Simulation summary

When ZnPd2P in Pmn2_1, no. 31 is calculated with r²SCAN, the rigidity modulus is 45 GPa and the Young's modulus E is 123 GPa.
We ran r²SCAN+rVV10 on InCsI2 in Amm2, no. 38 and found that its heat of formation is -1.12 eV atom⁻¹.
When MoLaO3 in R-3c, no. 167 is calculated with r²SCAN, the max. atomic moment is 1.43 Bohr magnetons, the magnetisation μ_0M is 0.00 T and the magnetic energy difference ΔE = E_other − E_FM (lowest-energy other order) is -231 meV per magnetic atom.
When niobium(V) oxynitride in P2_1/c, no. 14 is calculated with HSE06, the computed energy gap is 1.71 eV.
We ran HSE06 on VSbO5 in C2/c and found that its computed direct gap E_g^dir is 3.49 eV.
We ran r²SCAN on Li2NaBN2 in I4/mmm, no. 139 and found that its density is 2.01 g/cm^3, its ΔE vs. competing phases is 9 meV/atom and its cohesive energy is 4.20 eV atom⁻¹.
We ran r²SCAN on Ag3NaO2 in Ibam, no. 72 and found that its magnetic moment is 0.00 μ_B/atom.
When K2Mg(CO3)2 in Cm is calculated with PBE0, the computed direct gap E_g^dir is 6.04 eV, the density is 2.11 g/cm^3 and the ΔE vs. competing phases is 50 meV/atom. In experiments on K2Mg(CO3)2 (amorphous), the density is 2.39 g/cm³ (glass).
We ran DD-r²SCANH with spin-orbit coupling on Lu3TaO7 in C2221 and found that its computed energy gap is 5.96 eV.
We ran r²SCAN+D4 on thorium nitride chloride in P4/nmm, no. 129 and found that its magnetic moment is 0.00 μ_B/atom.
When thenardite-type cadmium orthosilicate is calculated with r²SCAN, the V/N is 12.5 A^3/atom.
When bismuth orthotantalate in I4_1/a, no. 88 is calculated with r²SCANh, the heat of formation is -2.34 eV atom⁻¹.
When Cu3RuLi3 in P-3, no. 147 is calculated with r²SCAN, the V/N is 14.8 A^3/atom.
We ran r²SCAN+U on Co2Cs3O5 in C2, no. 5 and found that its density is 4.62 g/cm^3.
When RaBaPo2 in Fd-3m is calculated with HSE06, the computed energy gap is 2.23 eV.
When CoMnLaSi2 in P4/nmm, no. 129 is calculated with r²SCAN (remark: the magnetic order is undecided), the magnetic moment is 0.12 μ_B/atom.
We ran HSEsol on NaLiBa2P2 in Ibam and found that its heat of formation is -0.95 eV atom⁻¹.
When sodium trifluorozincate in Pm-3m, no. 221 is calculated with PBE, the computed direct gap E_g^dir is 5.19 eV.
We ran r²SCAN on Cu2GdCs3S4 in R-3m, no. 166 and found that its computed energy gap is 0.65 eV.
We ran r²SCAN+rVV10 on NiNa2O2 in Cmc2_1, no. 36 and found that its density is 3.95 g/cm^3, its ΔE vs. competing phases is -45 meV/atom and its cohesive energy is 3.98 eV atom⁻¹.
When CsAgCl2 in I4/mcm is calculated with r²SCAN+rVV10, the magnetic moment is 0.00 μ_B/atom.
When AlNiSc in P-62m, no. 189 (treated as non-magnetic) is calculated with r²SCAN, the rigidity modulus is 40 GPa and the Young's modulus E is 108 GPa.
When AlLaCO in P4/nmm, no. 129 is calculated with r²SCAN, the V/N is 15.2 A^3/atom.
When InSrLiN2 in P3m1, no. 156 is calculated with r²SCAN, the density is 5.42 g/cm^3, the ΔE vs. competing phases is 41 meV/atom and the cohesive energy is 3.59 eV atom⁻¹.